First-principles data

Crystal	Space group	Case	Theory	Remark	Result
pristine Ru(0001) slab	-	band of the skeletal bend at CH bonded to two C and Ru (mixed with the antisymmetric Ru-C stretch of CH bonded to two C and Ru; the 3rd highest in wavenumber of 4 such; 2 modes per cell) at the reacting site after the step RuCp2 → C10H9Ru* + H* (RuCp2 dissociates at a C-H bond of a ring), in-plane cell area of 1.0 nm²	rev-vdW-DF2	such values missed their lab check in r2SCAN+rVV10; the product may have lower forms	intensity-weighted harmonic frequency ΣI_iω_i/ΣI_i 587 1/cm
otherwise H-covered Si(110)	-	band of the rock of SiH2 bonded to Cl and Ge (one mode per cell) at the reacting site after the step SiH2Cl2(g) → SiH2Cl* + Cl* (at two bonded surface atoms (bare Si and bare Ge)), 1.3 nm² cell	r²SCAN+rVV10	the product may have lower forms	vibrational frequency in the harmonic approximation 475 1/cm; ω_harm (D in place of H) 369 1/cm
2H-WSe2	P63/mmc	Cl on Se's site next to interstitial H, 2H polytype, at the measured lattice, charge 0, Cs symmetry, local vibrational mode: the highest of 3, mainly a stretch of W-H	PBEsol	-	vibrational frequency in the harmonic approximation 2257 1/cm
cassiterite (SnO₂)	-	N substitutional on O neighboring an In substitutional on Sn, charge +3, C1 symmetry, local vibrational mode: the highest of 2 found about its light atoms	r2SCAN	its lab check passed, but had no case like this	vibrational frequency in the harmonic approximation 1080 1/cm; harmonic frequency ω with nitrogen-15 substituted for the defect's nitrogen-14 atom 1061 1/cm; harmonic vibrational frequency with ¹⁸O substituted for ¹⁶O at an O site 1.35 Å from the defect N atom 1060 1/cm
α-quartz GeO₂	P3₁21	interstitial H, charge +1, C1 symmetry, local vibrational mode: the highest of 3, mainly a stretch of O-H	HSE06 at r²SCAN's lattice	rough, as the stretch pulls hard on its neighbours	vibrational frequency in the harmonic approximation 3357 1/cm
aminated monoclinic HfO₂(001) with surface densities of 3.8 bridging NH₂/nm² and 3.8 bridging OH/nm²	-	band of the antisymmetric Hf-O stretch of OH bonded to two Hf (4 modes per cell), in-plane cell area of 1.1 nm²	rev-vdW-DF2	such values missed their lab check in r2SCAN+rVV10; less sure, as it couples to atoms that were held	intensity-weighted harmonic frequency ΣI_iω_i/ΣI_i 513 1/cm
α-cristobalite SiO₂(101) slab bearing 4.9 single silanols (≡Si-OH) per square nanometer of surface	-	band of the bend of OH bonded to Si (mixed with the Si-O stretch of OH bonded to Si; one mode per cell) at the reacting site before the step O-HfCl3* + H2Se → O-HfCl2(SeH)* + HCl (earlier: HfCl4 binds at O-H and loses Cl as HCl), in-plane cell area of 1.6 nm²	r²SCAN+rVV10	such values missed their lab check in r2SCAN+rVV10	vibrational frequency in the harmonic approximation 911 1/cm
amorphous InGaZnO₄ surface with 6.9 OH groups per nm²	-	band of the rock of CH2 bonded to C and Zn (mixed with the rock of CH3 bonded to C; one mode per cell) at the reacting site after the step O-H* + ZnEt2 → O-ZnEt* + C2H6, in-plane cell area of 1.2 nm²	r²SCAN+rVV10	such values missed their lab check in r2SCAN+rVV10; one small patch, and a learned potential made the glass; noisy force constants; the product may have lower forms	vibrational frequency in the harmonic approximation 635 1/cm; ω_harm (D in place of H) 483 1/cm